{"compound": "wurtzite-type ZnO with calcium substituted on 41.7% of the cation sites", "system": "no applied stress, one SQS realization with cell contents Zn28Ca20O48", "method": "GGA-PBEsol", "remark": "not checked against measurements", "ε⊥(0) relative to c at fixed strain": 9.03, "static relative permittivity εr along c at constant strain": 11.82}
{"compound": "wurtzite AlN with Gd on 16.7% of the cation sites", "system": "(0001) film at +2% biaxial strain, one quasi-random Al40Gd8N48 cell", "method": "GGA-PBEsol", "remark": "not checked against measurements", "ε⊥(0) relative to c at fixed strain": 10.26, "static relative permittivity εr along c at constant strain": 12.86}
{"compound": "(Mg, Hf)-codoped w-AlN with Mg on 8.33% and Hf on 8.33% of cation sites", "system": "(0001)-oriented film at -2% biaxial strain, single Al40Mg4Hf4N48 special quasirandom structure", "method": "DFT-LDA", "remark": "not checked against measurements", "ε⊥(0) relative to c at fixed strain": 8.45, "static relative permittivity εr along c at constant strain": 10.65}
{"compound": "wurtzite Al0.67Sc0.33N with Zn on 8.33% of the cation sites and Hf on 8.33% of the cation sites", "system": "stress-free, one quasi-random Al24Sc16Hf4Zn4N48 cell", "method": "GGA-PBEsol", "ε⊥(0) relative to c at fixed strain": 10.72, "static relative permittivity εr along c at constant strain": 18.02}